Computed values

At the r²SCAN level, a NiSbF(021) slab in Pmmn, No. 59 (outermost layer NiSb, subsurface 2 F) shows a tensile surface stress averaged over directions of -2.0 N/m.

According to r²SCAN, the (10-1) surface of LaAsO3 in P21/m (ending in As over 2 O) has a tensile surface stress averaged over directions of 0.3 N/m.

According to r2SCAN+rVV10, a rocksalt LaP(111) slab in Fm$\bar{3}$m, No. 225 (outermost layer a half-occupied layer of La, subsurface P) has a tensile surface stress averaged over directions of -0.5 N/m.

According to r2SCAN+rVV10, the (001) surface of AgCd2InSe4 in I-42m (ending in half a plane of Cd over 2 Se) has a tensile surface stress averaged over directions of 0.2 N/m.